DFT (r2SCAN) run on HgHfGeO5 in No. 15 finished: mean electron mass = 0.47 electron masses
DFT (r2SCAN) run on Rb2KYF6 in No. 225 finished: mean electron mass = 0.54 electron masses
r2SCAN+rVV10 run on MnSbS2Cl in No. 62 finished: mean electron mass = 0.55 electron masses
DFT (r2SCAN) run on Mg(OH)F in P212121 finished: mean electron mass = 0.48 electron masses
r2SCAN+rVV10 run on Cs2Hg3Br8 in No. 12 finished: mean electron mass = 0.63 electron masses
r2SCAN+rVV10 run on Rb2KAu3Bi2 in R-3m finished: mean electron mass = 0.27 electron masses
r2SCAN+rVV10 run on CuAsCl in R-3m finished: mean electron mass = 0.24 electron masses
r2SCAN+rVV10 run on WMo2Se6 in No. 156 finished: mean electron mass = 0.74 electron masses
r2SCAN+rVV10 run on K2PmYS4 in No. 10 finished: mean electron mass = 0.60 electron masses
DFT (r2SCAN) run on CaSiTeO6 in No. 149 finished: mean electron mass = 0.59 electron masses
r2SCAN+rVV10 run on C12H16N2 in No. 14 finished: mean electron mass = 14.00 electron masses
DFT (r2SCAN) run on Ba2Cu7(AsO4)6 in P-1 finished: mean electron mass = 20.00 electron masses
r2SCAN+rVV10 run on ScTaS4 in No. 10 finished: mean electron mass = 0.40 electron masses
r2SCAN+rVV10 run on Tl2Sc2UTe6 in C2/m finished: mean electron mass = 6.60 electron masses
DFT (r2SCAN) run on MgRuTaO6 in No. 102 finished: mean electron mass = 3.30 electron masses
DFT (r2SCAN) run on Ga6(BO3)5F3 in No. 176 finished: mean electron mass = 0.47 electron masses